First-principles data

At the PBEsol on HSE06 geometries level, Cr on Mg's site in MgO [Fm-3m] (charge +1, spin 3/2, about Oh symmetry, nucleus: O with 1 Cr at 2.02 Å and 5 Mg at 2.12 to 2.21 Å, 2.02 Å from the atom with the most spin, mean of 6 alike) shows a ¹⁷O Fermi contact term of 1.23 MHz, an axial component of the ¹⁷O hyperfine tensor, (A∥ − A_iso)/2 of 1.77 MHz, a ¹⁷O NQCC of -2.31 MHz and a site spin magnetisation (Voronoi-cell integration) of 0.035 electrons.

According to r2SCAN on HSE06 geometries, a complex of a Si atom occupying an Al lattice site and a Zn atom occupying an Al lattice site in α-Al2O3 [R-3c] (charge -1, spin 1/2, about C1 symmetry, nucleus: O with 3 Al at 1.80 to 1.92 Å, 2.32 Å from the atom with the most spin) (remark: this charge is never the stable one; in a test radical the isotropic part was over 25% off the all-electron value) has a ¹⁷O Fermi contact term of -101 MHz and an axial component of the ¹⁷O hyperfine tensor, (A∥ − A_iso)/2 of -11.1 MHz.

At the PBEsol on HSE06 geometries level, a W atom occupying a Zr lattice site in monoclinic ZrO2 [P2_1/c] (charge 0, spin 1, about C1 symmetry, nucleus: O with 3 Zr at 2.17 to 2.28 Å and 1 W at 2.20 Å, 2.2 Å from the atom with the most spin) shows a ¹⁷O Fermi contact term of 0.91 MHz, an axial component of the ¹⁷O hyperfine tensor, (A∥ − A_iso)/2 of 1.72 MHz, a ¹⁷O NQCC of -1.77 MHz and a site spin magnetisation (Voronoi-cell integration) of 0.042 electrons.

According to hybrid DFT (HSE06), In on Ga's site next to S on O's site in β-Ga2O3 [C2/m] (charge +1, spin 1/2, on the O site with 3 Ga at a mean 1.91 Å and the Ga site with 6 O at a mean 2.00 Å, about C1 symmetry, nucleus: O with 3 Ga at 1.89 to 2.09 Å, 2.39 Å from the atom with the most spin) (remark: this charge is never the stable one) has a ¹⁷O Fermi contact term of -100 MHz, an axial component of the ¹⁷O hyperfine tensor, (A∥ − A_iso)/2 of -58.3 MHz, a site spin magnetisation (Voronoi-cell integration) of 0.355 electrons, a s-projected spin magnetization within the atom's PAW sphere of 0.014 electrons and a l = 1 component of the spin population in the atom's PAW sphere of 0.306 electrons.

According to PBEsol on HSE06 geometries, Sn on Hf's site next to Sn on Hf's site in monoclinic HfO2 [P21/c] (charge -1, spin 1/2, about C1 symmetry, nucleus: O with 2 Hf at 2.01 to 2.10 Å and 1 Sn at 2.06 Å, 2.06 Å from the atom with the most spin) (remark: this charge is never the stable one) has a ¹⁷O Fermi contact term of -51.8 MHz, an axial component of the ¹⁷O hyperfine tensor, (A∥ − A_iso)/2 of -8.90 MHz, a ¹⁷O NQCC of -2.07 MHz and a site spin magnetisation (Voronoi-cell integration) of 0.060 electrons.

At the DD-PBE0 on HSE06 geometries level, a Bi atom occupying a Ti lattice site in anatase TiO2 (charge 0, spin 1/2, about D2d symmetry, nucleus: O with 3 Ti at 1.88 to 2.04 Å, 4.35 Å from the atom with the most spin, mean of 4 alike) (remark: this charge is never the stable one) shows a ¹⁷O Fermi contact term of -5.07 MHz, an axial component of the ¹⁷O hyperfine tensor, (A∥ − A_iso)/2 of -2.42 MHz, a ¹⁷O NQCC of -1.22 MHz and a site spin magnetisation (Voronoi-cell integration) of 0.014 electrons.

At the hybrid DFT (HSE06) level, In on Sn's site next to In on Sn's site in rutile SnO2 [P42/mnm] (charge 0, spin 1, about Cs symmetry, nucleus: O with 1 Sn at 2.13 Å and 2 In at 2.23 to 2.25 Å, with the most spin) shows a ¹⁷O Fermi contact term of -24.7 MHz, an axial component of the ¹⁷O hyperfine tensor, (A∥ − A_iso)/2 of -66.6 MHz, a ¹⁷O NQCC of -14.1 MHz, an EFG asymmetry parameter η of 0.18, a site spin magnetisation (Voronoi-cell integration) of 0.917 electrons and a s-projected spin magnetization within the atom's PAW sphere of 0.013 electrons.

At the r2SCAN on HSE06 geometries level, F on O's site next to N on O's site in rutile GeO2 [P42/mnm] (charge +1, spin 1/2, about C2v symmetry, nucleus: O with 3 Ge at 1.89 to 1.90 Å, 2.65 Å from the atom with the most spin, mean of 4 alike) (remark: in a test radical the isotropic part was over 25% off the all-electron value) shows a ¹⁷O Fermi contact term of -7.21 MHz and an axial component of the ¹⁷O hyperfine tensor, (A∥ − A_iso)/2 of -4.51 MHz.

At the PBEsol on HSE06 geometries level, Li on Zn's site next to Na on Zn's site in wurtzite ZnO [P63mc] (charge -1, spin 1/2, about C1 symmetry, nucleus: O with 1 Li at 1.93 Å and 3 Zn at 1.93 to 1.95 Å, 2.92 Å from the atom with the most spin) shows a ¹⁷O Fermi contact term of -5.06 MHz, an axial component of the ¹⁷O hyperfine tensor, (A∥ − A_iso)/2 of -10.8 MHz, a ¹⁷O NQCC of 2.26 MHz and a site spin magnetisation (Voronoi-cell integration) of 0.067 electrons.

At the PBEsol on HSE06 geometries level, a complex of a Ge atom occupying a La lattice site and a Ge atom occupying a La lattice site in hexagonal La2O3 (charge +1, spin 1/2, about C1 symmetry, nucleus: O with 1 Ge at 1.80 Å and 3 La at 2.52 to 2.72 Å, 1.8 Å from the atom with the most spin, mean of 2 alike) (remark: this charge is never the stable one) shows a ¹⁷O Fermi contact term of -37.8 MHz, an axial component of the ¹⁷O hyperfine tensor, (A∥ − A_iso)/2 of -15.7 MHz, a ¹⁷O NQCC of -4.81 MHz and a site spin magnetisation (Voronoi-cell integration) of 0.099 electrons.

At the DD-PBE0 on HSE06 geometries level, a complex of an Y atom occupying a Zr lattice site and an O vacancy in ordered Hf0.5Zr0.5O2 [Pc] (polar orthorhombic phase, Hf and Zr in alternate (001) planes, charge +2, spin 1/2, on the O site with 1 Hf and 2 Zr at a mean 2.11 Å, about C1 symmetry, nucleus: O with 2 Hf at 2.03 to 2.19 Å and 1 Zr at 2.15 Å, 4.97 Å from the atom with the most spin) shows a ¹⁷O Fermi contact term of -3.46 MHz, an axial component of the ¹⁷O hyperfine tensor, (A∥ − A_iso)/2 of -4.04 MHz, a ¹⁷O NQCC of 1.63 MHz and a site spin magnetisation (Voronoi-cell integration) of 0.023 electrons.

According to DD-PBE0 on HSE06 geometries, a Ru atom occupying a Ti lattice site in tetragonal SrTiO3 [I4/mcm] (charge -1, spin 1/2, about C4h symmetry, nucleus: O with 2 Ti at 1.94 to 1.98 Å and 2 Sr at 2.66 to 2.69 Å, 4.26 Å from the atom with the most spin, mean of 4 alike) (remark: some of the distortion may be the host's own) has a ¹⁷O Fermi contact term of -0.52 MHz, an axial component of the ¹⁷O hyperfine tensor, (A∥ − A_iso)/2 of -0.62 MHz, a ¹⁷O NQCC of -1.03 MHz and a site spin magnetisation (Voronoi-cell integration) of 0.003 electrons.

According to PBEsol on HSE06 geometries, a complex of a Mg atom occupying an In lattice site and a N atom occupying an O lattice site in bixbyite In2O3 (charge +2, spin 1, on the In site with 6 O at a mean 2.19 Å, about C1 symmetry, nucleus: O with 4 In at 2.16 to 2.23 Å, 2.84 Å from the atom with the most spin) has a ¹⁷O Fermi contact term of -4.30 MHz, an axial component of the ¹⁷O hyperfine tensor, (A∥ − A_iso)/2 of -2.16 MHz, a ¹⁷O NQCC of -1.02 MHz and a site spin magnetisation (Voronoi-cell integration) of 0.040 electrons.

According to PBEsol on HSE06 geometries, C on Si's site next to interstitial Li in α-quartz SiO2 [P3221] (charge 0, spin 1/2, about C1 symmetry, nucleus: O with 1 C at 1.35 Å and 1 Si at 1.64 Å, 1.35 Å from the atom with the most spin) has a ¹⁷O Fermi contact term of -4.82 MHz, an axial component of the ¹⁷O hyperfine tensor, (A∥ − A_iso)/2 of -18.1 MHz, a ¹⁷O NQCC of -8.94 MHz and a site spin magnetisation (Voronoi-cell integration) of 0.100 electrons.

At the DD-PBE0 on HSE06 geometries level, N on O's site next to a vacancy of O in ZrSiO4 [I41/amd] (charge +2, spin 1/2, about Cs symmetry, nucleus: O with 1 Si at 1.63 Å and 2 Zr at 2.10 to 2.37 Å, 2.94 Å from the atom with the most spin, mean of 2 alike) shows a ¹⁷O Fermi contact term of -4.75 MHz, an axial component of the ¹⁷O hyperfine tensor, (A∥ − A_iso)/2 of -2.43 MHz, a ¹⁷O NQCC of -2.79 MHz and a site spin magnetisation (Voronoi-cell integration) of 0.013 electrons.

At the DD-PBE0 on HSE06 geometries level, a Sn atom occupying a Hf lattice site in hafnon (HfSiO4) (charge +1, spin 1/2, about C1 symmetry, nucleus: O with 1 Si at 1.66 Å and 2 Hf at 2.20 to 2.27 Å, 2.35 Å from the atom with the most spin) shows a ¹⁷O Fermi contact term of -48.2 MHz, an axial component of the ¹⁷O hyperfine tensor, (A∥ − A_iso)/2 of -52.5 MHz, a ¹⁷O NQCC of 4.06 MHz and a site spin magnetisation (Voronoi-cell integration) of 0.314 electrons.

At the PBEsol on HSE06 geometries level, a complex of a Si atom occupying an Y lattice site and a Zr atom occupying an Y lattice site in cubic Y2O3 [Ia-3] (charge +1, spin 1/2, on the Y site with 6 O at a mean 2.28 Å and the Y site with 6 O at a mean 2.28 Å, about C1 symmetry, nucleus: O with 1 Zr at 2.14 Å and 3 Y at 2.29 to 2.36 Å, 2.14 Å from the atom with the most spin) (remark: this charge is never the stable one) shows a ¹⁷O Fermi contact term of -10.8 MHz, an axial component of the ¹⁷O hyperfine tensor, (A∥ − A_iso)/2 of -2.44 MHz, a ¹⁷O NQCC of -1.13 MHz and a site spin magnetisation (Voronoi-cell integration) of 0.023 electrons.